First-principles data

Formula; Space group; System; Theory; Remark; Total spin population on the Hf atoms [electrons]; Total spin population on the O atoms [electrons]; Total spin population on the Si atoms [electrons]; Total spin population on the Ta atoms [electrons]
HfO2; Pca21; Si on Hf's site next to Ta on Hf's site, charge -2, spin 1/2, about C1 symmetry; r²SCAN on HSE06 geometries; the electron may be partly the host's own; 0.09; 0.22; 0.00; 0.69